{"formula": "SrHfTe6", "case": "2D form", "xc": "r2SCAN", "DOS within ~0.2 eV of EF [states/eV per atom]": 0.329}
{"formula": "CoAg", "sg": "P-6m2, hexagonal", "case": "uniaxially strained by -3% along [11-20]", "xc": "WC", "DOS within ~0.2 eV of EF [states/eV per atom]": 1.125, "average band velocity magnitude at EF [10⁵ m/s]": 3.055, "DOS spin polarization near EF [%]": -73.98, "max. atomic spin moment ms [Bohr magnetons]": 1.785}
{"formula": "ordered Sn0.5Ge2.5C", "sg": "P3m1, trigonal", "xc": "rev-vdW-DF2", "DOS within ~0.2 eV of EF [states/eV per atom]": 0.240}
{"formula": "Li2AgAl", "sg": "F-43m, cubic", "case": "keeping the Li2AgSn lattice", "xc": "r2SCAN", "DOS within ~0.2 eV of EF [states/eV per atom]": 0.336, "average band velocity magnitude at EF [10⁵ m/s]": 9.988}